Yb-Pt compound YbPt (Pm-3m, cubic), under biaxial strain of +2.4% in the (111) plane, other dimensions fixed by PET-OMat-S (machine-learned potential) → strain energy per atom 17.78 meV/atom, mean in-plane stress (negative in compression) 5.548 GPa
Lu₆TaO₁₂ (lutetium tantalum oxide) (R-3, rhombohedral), under biaxial strain of -3% in the (0001) plane by DFT-r2SCAN (remark: doubtful) → strain energy per atom 28.31 meV/atom
CoPtNi₂Si₄ (cobalt platinum nickel silicide) (Pm, monoclinic), [100] axis strained uniaxially by +1% by GFN1-xTB (tight binding) (remark: doubtful: it relaxed to a cell whose proportions differ from the given one's by over 8%) → strain energy per atom 0.508 meV/atom, uniaxial stress σ (positive in tension) 1.191 GPa
TiSnPt2S8 (C2/m), +1.6% uniaxial strain along [001], other dimensions held by DFT-r2SCAN → strain energy per atom 1.321 meV/atom, uniaxial stress σ (positive in tension) 1.390 GPa
Ni-In compound Ni₂In₃ (P-3m1, trigonal), [0001] axis strained uniaxially by +1.2% by SG4 (remark: doubtful) → strain energy per atom 1.299 meV/atom
SiO₂ (Cc, monoclinic), sheared by +3% between the [010] and [001] axes by DFT-r2SCAN → strain energy per atom 1.188 meV/atom, shear stress τ 0.846 GPa
ordered HfS₀.₅Se₁.₅ (P3m1, trigonal), under biaxial strain of -3% in the (0001) plane by PET-OMat-S+D3(BJ) (machine-learned potential) → strain energy per atom 18.75 meV/atom, mean in-plane stress (negative in compression) -4.351 GPa
ZnNbVO₆ (zinc niobium vanadium oxide) (Cm, monoclinic), +2% [100] uniaxial strain, lateral dimensions fixed by PET-OMat-S (machine-learned potential) → strain energy per atom 2.208 meV/atom, uniaxial stress σ (positive in tension) 2.848 GPa
Ir₂SbAsS₂ (P2₁, monoclinic), sheared by +4.5% between the [100] and [010] axes by DFT-r2SCAN → strain energy per atom 9.926 meV/atom, shear stress τ 4.007 GPa
PbCdSnTe3 (P3m1), +2.4% biaxial strain in the (0001) plane by PET-OMat-S (machine-learned potential) → strain energy per atom 5.722 meV/atom, mean in-plane stress (negative in compression) 1.184 GPa
Zr₂Pr₂O₅S₂ (I4/mmm, tetragonal), under biaxial strain of +3% in the (001) plane by DFT-r2SCAN (remark: doubtful: the run may have ended in a false, metastable or unconverged electronic or spin state) → strain energy per atom -204.2 meV/atom
Mg₂Cd₃ZnS₆ (magnesium cadmium zinc sulfide) (P2/m, monoclinic), -3% [001] uniaxial strain, lateral dimensions fixed by PET-OMat-S (machine-learned potential) → strain energy per atom 5.759 meV/atom, uniaxial stress σ (positive in tension) -3.096 GPa
Ti-W compound Ti₂W₇ (P-3m1, trigonal), [1-100] axis strained uniaxially by +1.2% by EAM (force field) → strain energy per atom 2.335 meV/atom, uniaxial stress σ (positive in tension) 3.797 GPa
Ga₃InSb₃As (R3m, rhombohedral), [11-20] axis strained uniaxially by -1% by PET-OMat-S (machine-learned potential) → strain energy per atom 0.717 meV/atom, uniaxial stress σ (positive in tension) -0.749 GPa
Ag-Cu compound AgCu (R-3m, rhombohedral), [0001] axis strained uniaxially by +1.5% by MACE-MPA-0 (machine-learned potential) → strain energy per atom 1.349 meV/atom, uniaxial stress σ (positive in tension) 1.886 GPa
Hf₂MoWO₁₀ (hafnium molybdenum tungsten oxide) (Pm, monoclinic), under biaxial strain of +1% in the (001) plane by DFT-r2SCAN → strain energy per atom 2.618 meV/atom, mean in-plane stress (negative in compression) 3.526 GPa